[DFT-PBE] monoclinic GaBAl6N8 (#8) (remark: doubtful: the cell and its end members may not have kept one structure): energy of mixing from GaAl3N4 and BAl3N4 in the Cm structure = 11.51 meV/atom